cubic BAs, Sb$_{As}$ center, neutral charge state | r2SCAN | off-center displacement of Sb 0.00 Å
zinc-blende AlAs (No. 216), Sb$_{As}$ center, neutral charge state | r2SCAN | off-center displacement of Sb 0.00 Å